{"formula": "Nb₆RhPt", "sg": "Pm3̄", "xc": "r²SCAN", "average volume per atom [Å³ per atom]": 17.2}
{"formula": "La₃Al₄Si₄", "sg": "Immm", "xc": "r²SCAN", "bulk resistivity times mean free path along the axis where the product is largest [×10⁻¹⁶ Ω m²]": 21.2}